Simulation summary

Crystal  System  Method  Remark  Result
amorphous InGaZnO$_4$ cooled from the melt at 270 K/ps  Zn atom (bonded to 3 O at 1.84 to 1.94 Å), defect-free, melt-quenched sample 2  r²SCAN with semicore states  such values missed their lab check; a learned potential made the glass  quadrupole coupling C_Q of ⁶⁷Zn 49.4 MHz
Ru(0001) with 1 ML of H in fcc sites  C atom (in C4HF6; bonded to F and 2 C) of reacted hexafluorobutadiene (turned into C4HF6 (with H from the slab, on Ru)), at a coverage of 0.99/nm²  r²SCAN ΔSCF on r²SCAN+rVV10 geometries  its lab check passed, but had no case like this; other products may be lower  core-level C 1s binding energy (from the Fermi level, calibrated to one measured line) 286.67 eV
perovskite (SrTiO$_3$)_4 containing 3 substitutional Ba at Sr positions  lowest arrangement found, (001) film at 0% biaxial strain, space group Pm, pseudocubic axes a ≤ b  GGA-PBEsol  not checked against measurements; for one orientation of the dopants  lattice constant a 3.966 Å; lattice constant b 3.966 Å; lattice constant c 3.964 Å; volume per formula unit 62.34 Å³; mean bond angle at the anions that join octahedra 173.1 degrees; largest deviation of a cell angle from 90° 0.1 degrees
amorphous SiO2 with 4.1 OH per nm²  surface O atom (bonded to Si, and to Si of the adsorbate; 0.4 Å below the adsorbate-free surface's top heavy atom) beside the adsorbed product of the step O-H* + SiPh(OMe)3 → O-Si(OMe)3* + C6H6, coverage 0.69 per nm²  r²SCAN ΔSCF on r²SCAN+rVV10 geometries  its lab check passed, but had no case like this; one small patch, and a learned potential made the glass; the surface is metastable, as it has a lower form; the product may have lower forms  core-level O 1s binding energy (from the vacuum level of the adsorbate-free surface, calibrated to one measured line) 538.18 eV; core-level O 1s binding-energy shift (relative to the substrate's own line) -0.03 eV; initial-state part of the O 1s shift (relative to the substrate's own line) -0.17 eV; final-state (screening) part of the O 1s shift (relative to the substrate's own line) 0.14 eV
single Mo atom on freestanding 1T-ZrS$_2$ monolayer with one S vacancy in the top S layer  -  r²SCAN+rVV10  not checked against measurements; the top is a crossing of two electronic states; assumes that the spin changes freely  barrier to pass through the sheet from where it lands (from above) 1.88 eV; barrier to pass through the sheet from where it lands (from below) 2.67 eV
gas-phase reaction Mo(NtBu)2(StBu)2 + NH3 → Mo(NtBu)2(NH2)(StBu) + tBuSH  -  transition-state theory on ωB97M(2)//PBE0-D3(BJ)  not checked against measurements; the barrier from the reactants' complex may be much higher  log10 of the rate per molecule in s⁻¹ under 100 Pa of the co-reactant (200 °C) -7.9; log10 of the rate per molecule in s⁻¹ under 100 Pa of the co-reactant (300 °C) -6.1; log10 of the rate per molecule in s⁻¹ under 100 Pa of the co-reactant (400 °C) -4.8
gas-phase dissociative ionization e⁻ + RhCp(CO)(SMe2) → RhCp(CO) + Me2S⁺ + 2 e⁻  -  PBE0-D3(BJ)//ωB97X-D3(BJ)  not checked against measurements; a ground state's spin is unsure  thermochemical threshold energy at 0 K 10.25 eV
interstitial N at the Σ5 (310)[001] symmetric tilt grain boundary in θ-CuAl2  Γ = 1/0.91 atoms/nm²  GGA-PBEsol  not checked against measurements  segregation energy from an interstitial site in bulk CuAl2 (negative if bound) (most stable site) -0.16 eV
Si0.5Ge0.5(100)-(2×1), with one H on each dimer atom  reaction BuSH → SBu* + H* (by S-H scission, opening one of the surface's Si-Ge bonds; BuSH = butanethiol), 1.22 nm² cell  HSE06-D3(BJ)//r²SCAN+rVV10  not checked against measurements; one random arrangement of the alloy  reaction energy (from the separated reactants to the adsorbed products) -0.80 eV
c-indium(III) oxide  Zn-F pair (Zn$_\text{In}$–F$_\text{O}$), charge 0, on the In site with 6 O at 2.13 to 2.23 Å, atom: F with 3 In at 2.18 to 2.34 Å, 1 Zn at 2.61 Å and 3 O at 2.73 to 2.80 Å, part of the defect  r²SCAN ΔSCF  such values missed their lab check, which had only other elements  core-level F 1s binding-energy shift (relative to F on O's site at charge +1) -0.69 eV; initial-state part of the F 1s shift (relative to F on O's site at charge +1) -0.74 eV; final-state (screening) part of the F 1s shift (relative to F on O's site at charge +1) 0.05 eV
single Mn atom on S-deficient freestanding monolayer 1H-WS$_2$, two neighbouring S atoms removed from the top surface  at the top of the penetration barrier  r²SCAN+rVV10  -  height above the sheet's mid-plane 0.17 Å; Bader charge of Mn 0.48 e; Hirshfeld moment of Mn 1.72 μB; net spin moment 1 μB; shortest Mn-S distance 2.25 Å; shortest Mn-W distance 2.26 Å
CH$_3$NH$_2$* dissociation into CH$_3$* and NH$_2$* on Cu(111)  -  harmonic transition-state theory on r²SCAN+rVV10//rev-vdW-DF2  the same calculation in rev-vdW-DF2 missed its lab check on barriers  log10 of the forward rate constant in s⁻¹ (200 °C) -9.9; log10 of the forward rate constant in s⁻¹ (300 °C) -5.8; log10 of the forward rate constant in s⁻¹ (400 °C) -2.9; log10 of the backward rate constant in s⁻¹ (300 °C, per site at unit coverages) -3.3; log10 of the reaction probability per collision from the gas (300 °C) -13.9